First-principles data

HSE06 ΔSCF on r2SCAN+rVV10 geometries gives a Cl atom (in AlClHO; bonded to Al; accepting an H bond from O) of the adsorbed product of the step O-AlMeCl* + H2O → O-AlCl(OH)* + CH4 (earlier: AlMe2Cl monomer binds at O-H and loses Me as CH4) on hydroxylated (0001) slab of hexagonal La2O3 (OH coverage: 10.0 nm⁻²) (adsorbate coverage of 0.83 per nm²) (remark: its lab check passed, but had no case like this; one of several forms of this termination; the surface is metastable, as it has a lower form; the product may have lower forms; a little less sure, as it converged slowly) a Cl 2p3/2 binding energy (referenced to the vacuum level of the adsorbate-free surface, calibrated to one measured line) of 202.97 eV.
r2SCAN+rVV10 predicts that the reaction InMe3 → InMe2* + Me* (dissociative adsorption) on unpassivated TiN(100) surface (surface supercell of 1.16 nm²) (remark: not checked against measurements) has an E_ads before reaction (negative = bound) of -1.48 eV, an E(product) − E(separated reactants) of -0.95 eV and a reaction energy ΔE, separated reactants → product, at the most favorable site found of -1.18 eV.
r2SCAN+rVV10 predicts that the reaction N-W(NtBu)2(NMe2)* + NH3 + NH3 → N-W(NtBu)2(NH2)* + HNMe2 + NH3 (co-reactant's ligand exchange; following N-H* + W(NtBu)2(NMe2)2 → N-W(NtBu)2(NMe2)* + HNMe2; the grafted W is bonded to one NH of the surface) on β-Si3N4(0001) functionalized with 6.0 NH2 and 6.0 NH per square nanometer (simulation cell of area 1.50 nm²) has a vibrational zero-point contribution to the energy barrier from the adsorbed state of -0.12 eV, a ΔZPE (separated reactants → transition state) of 0.01 eV, a zero-point correction to the co-adsorption energy of both molecules before reaction of 0.13 eV and a zero-point contribution to the reaction energy, with reactants and products each at infinite separation of 0.08 eV.
DFT-PBEsol gives Ti at the Σ19 (331)[1-10] symmetric tilt grain boundary in fcc Al (1.15 solute atoms per nm²) (remark: the same calculation in r2SCAN missed its lab check) a min. E_seg, E(most stable segregation site) − E(most stable site in bulk Al) of -0.05 eV.
DFT-PBEsol gives the band of the skeletal bend at CH bonded to two C and two Mo (mixed with the bend of CH bonded to two C and two Mo; the higher in wavenumber of 2 such; one mode per cell) at the reacting site before the step C5H5* → C5H4* + H* (earlier: Cp is adsorbed alone) on bare Mo(110) (1.1 nm² cell) (remark: such values missed their lab check in r2SCAN+rVV10) a harmonic frequency of 696 cm⁻¹.
r2SCAN+rVV10 predicts that the reaction Al-O + H2 → Al-H + H-O of one molecule with one Al-O bond in amorphous HfAl2O5 (lowest found in a search over such bonds) (remark: this method missed its lab check on reaction energies; a learned potential made the glass; the search is unsure in glasses with a metal; the attacked bond doesn't fully break) has a net reaction energy E_rxn (reference: molecule in vacuum and empty glass matrix, negative values favorable) of 0.62 eV.
HSE06 on r2SCAN geometries gives a Ga atom (neighbours O at 1.81, 1.87 and 1.90 Å; H at 1.59 Å; nearest metal Ga at 3.12 Å; 1.59 Å from the defect) at an O vacancy holding one H (charge +1; as H on metal; the missing O was bonded to 3 Ga; nearest metals Ga at 2.0 Å, Ga at 2.0 Å, Ga at 2.2 Å, Ga at 3.1 Å and Ga at 3.3 Å) in glassy Ga2O3 (remark: such values missed their lab check; a learned potential made the glass) a ⁷¹Ga quadrupolar coupling constant C_Q of -16.9 MHz and a quadrupolar asymmetry parameter η_Q of 0.84.
ωB97M-V//r2SCAN+rVV10 predicts that the reaction SiH2(NEt2)2 → SiH2(NEt2)* + NEt2* (dissociative adsorption) on bare monoclinic HfO2(-111) (1.31 nm² cell) (remark: r2SCAN+rVV10 missed its lab check on barriers; a higher saddle may lie on the way) has an energy barrier measured from the adsorbed state of 0.16 eV, an E_TS relative to separated reactants of -1.96 eV, a barrier for the reverse reaction of 0.02 eV and an overall energy barrier (largest rise from any state to a later one) of 0.16 eV.
TASK predicts that W-on-Ga substitutional defect near the amorphous Al2O3/amorphous InGa3Zn2O8 heterointerface (a-InGa3Zn2O8 side of interface 1, d = 0.6 Å) (remark: one site in one model; shallow levels aren't counted; includes a wider rearrangement of the stack) has a Fermi-level-independent charge state in the band gap of amorphous InGa3Zn2O8 of 3 e.
r2SCAN with semicore states gives an O atom (bonded to 1 Ga and 3 Zn at 1.88 to 2.09 Å) in gallium zinc oxide (amorphous, 1 Ga per 2 Zn) (sample 6, generated by quenching, no defect introduced) (remark: such values missed their lab check; a learned potential made the glass) an electric quadrupole coupling constant C_Q of the O-17 nucleus of 1.59 MHz.
DFT-r2SCAN gives the (10-12) twin boundary of WC-structure TaN doped with F on an interstitial site (1 solute atom per 0.69 nm²) (remark: not checked against measurements) a Rice-Wang ΔW_sep per solute, no solute migration to a better surface site after cleavage (< 0 embrittling) of -2.25 eV, a ΔW_sep per unit area, no solute redistribution after cleavage of -0.52 J/m^2 and a free-surface segregation energy from an interstitial site in bulk TaN (negative if bound), solute left where the cleavage finds it of -5.64 eV.
optB88-vdW//rev-vdW-DF2 gives Al(CH3)3 adsorbed on Al-terminated Al3Ti(110) precovered with 15.0 F per nm² (A = 1.4 nm²) (remark: the same calculation in rev-vdW-DF2 missed its lab check on clean surfaces; the surface itself rearranges; the layer has a lower arrangement that the search missed; may include a further rebuilding of the surface) an adsorption energy (negative values indicate binding) of -0.87 eV.
LAK with a full core hole on r2SCAN geometries gives the mean spectrum of 8 random O atoms in non-crystalline In–Ga–Zn oxide with [In]:[Ga]:[Zn] = 1:2:1 (quenched structure 8, no defects, broadening of 1 eV, energy axis shifted so the ZnO peak matches experiment) (remark: such values missed their lab check; a learned potential made the glass) an onset energy of the oxygen K-edge NEXAFS spectrum at the 0.25 Mb level of 532.17 eV, an O K-edge XAS centroid (528–548 eV) of 538.60 eV and an energy of the sole O K-edge XANES peak of 534.4 eV.
DFT-PBEsol predicts that perovskite GdScO3 ((111) film at -2% biaxial strain, space group P21/c, pseudocubic axes a ≤ b ≤ c) (remark: not checked against measurements) has a lattice parameter along the a axis of 3.866 Å, a length of lattice vector b of 3.947 Å, a c-axis length of 3.947 Å, a formula unit volume V_fu of 60.14 Å^3, an average bond angle at the anions bridging octahedra of 141.1 ° and a maximum deviation of the cell angles from 90° of 2.5 °.
optB88-vdW//rev-vdW-DF2 predicts that Ti(CH2)Cl3* → TiCl3* + CH2* on Si/Ti-terminated Ti5Si3(0001) (remark: this method puts whole depositions too far uphill; the program warned about an electronic state) has a ΔE_rxn (species adsorbed separately) of -1.25 eV.
r2SCAN+rVV10 predicts that the band of the antisymmetric Co-C stretch of CH bonded to two C and Co (2 modes per cell) at the reacting site after the step CoCp(CO)2 → Co(C5H5)(CO)* + CO* on clean Rh(111) (simulation cell of 1.0 nm²) (remark: the product may have lower forms) has an average length of the bonds undergoing the stretching vibration of 2.069 Å, a Cartesian interatomic force constant along the bond of 5.2 eV/Å² and a proportion of the band due to the named motion of 57 %.